Calculated properties

r²SCAN predicts that FeMgCaAs2 (P3m1) has a maximum local magnetic moment of 3.23 μ_B, a saturation magnetic polarisation Js of 0.00 T and a FM stabilisation energy against the most favourable competing order of -129.3 meV per magnetic atom. r2SCAN+U predicts that VCrO3 (R3m) has a misfit strain for the best symmetry-preserving match to SrTiO3(111) of 0.5 %. r²SCAN predicts that Ba3Fe2O5F2 (I4/mmm) has a formation energy per atom of -2.75 eV/atom. r2SCANh gives CrBaS2 (P4/nmm) a mean atomic volume of 24.6 Å³ per atom. GGA-PBEsol predicts that B2 CoZr (Pm-3m) (remark: the magnetic order is undecided) has a magnetization M of 0.12 μ_B/atom. r²SCAN gives Be3Co13Mn2Si2 (I4/mmm) a mean atomic volume of 10.4 Å³ per atom. r²SCAN predicts that Co3MnSi2 (P-3m1) has an in-plane strain for the best match to the Si(111) substrate without symmetry breaking of 1.8 %, a minimum matching area on Si(111) within 2% lattice mismatch of 13 Å², a lattice mismatch strain with Si(111) for the best simple match that retains symmetry of 1.8 % and an ε_misfit on Si(111) (best simple lattice match) of 1.8 %. r²SCAN predicts that Y2CBr (P6_3/mmc) has a density ρ of 5.39 g/cm^3, an E_hull (compound itself excluded from the hull) of -15 meV atom⁻¹, a cohesive energy Ec of 5.46 eV/atom and an electronic density of states at the Fermi level N(EF) of 0.46 per eV per atom. r2SCAN+U predicts that alpha-Mn3O4 has an in-plane strain for the best match to the Fe(001) substrate without symmetry breaking of 0.8 %. r²SCAN predicts that AlCr2 (I4/mmm) has a magnetization M of 0.00 μ_B/atom. r²SCAN gives PtFe6MnN2 (P4/mmm) a magnetization M of 2.04 μ_B/atom. r²SCAN predicts that MoK3O4F (R3m) has a formation energy per atom of -2.42 eV/atom. r2SCAN+U predicts that CrFeO3 (R32) has a magnetization M of 0.00 μ_B/atom. r²SCAN predicts that Co5Fe4Mn (P4/m) has a density ρ of 8.27 g/cm^3, an E_hull (compound itself excluded from the hull) of -1 meV atom⁻¹, a cohesive energy Ec of 4.79 eV/atom and an electronic density of states at the Fermi level N(EF) of 0.18 per eV per atom. r2SCAN+U gives Cr2MnCl6 (P4_2/mmc) (remark: the magnetic order is undecided) a magnetization M of 0.33 μ_B/atom. r²SCAN predicts that Cr2Mn2Be5S9 (I-4m2) has a maximum local magnetic moment of 4.00 μ_B, a saturation magnetic polarisation Js of 0.00 T and a FM stabilisation energy against the most favourable competing order of -174 meV per magnetic atom.